DFT results

compound, space group, functional, average volume per atom [Å³ per atom]
trigonal AsI2PTe2, P3m1, optB86b-vdW, 30.6
tetragonal Ra2Se4Zr, I4/mmm, r²SCAN+rVV10, 32.4
tetragonal BIrOs5Zr2, I4mm, DFT-r2SCAN, 14.7
LiMg3Pt2, Pn-3m, r²SCAN+rVV10, 19.3
CdP2Sn chalcopyrite, -, r²SCAN+rVV10, 25.2
monoclinic La2S4Sn, Cc, r²SCAN+rVV10, 24.3
tetragonal LiLuTl2, P4/mmm, DFT-r2SCAN, 22.8
cubic CaH6KRh, F-43m, DFT (LDA), 11.0